DFT results

Calculations on H loss from SiHCl3* to give SiCl3* and H* on the Si-terminated (112) facet of tetragonal-phase WSi2 already carrying 12.9 O adatoms per nm² (periodic surface cell of 1.24 square nanometres) with rev-vdW-DF2 (remark: not checked against measurements; the surface itself rearranges; may include a further rebuilding of the surface) yield a reaction energy (each species adsorbed separately) of -0.34 eV.